Simulation summary

1. CuInSSe (space group R3m, #160): PET-OMat-S (machine-learned potential) (remark: without LO-TO splitting) highest phonon wavenumber at q = 0 (without LO–TO splitting) 210 cm-1